Simulation summary

Formula & Space group & Case & Theory & Remark & E_f,eff (low T, stoichiometric composition) [eV] \\
\hline
Al3Ru2 & I4/mmm, #139 & Al vacancy defect, Al (2a) site & RPBE + dilute-defect thermodynamics & not checked against measurements & 3.32 \\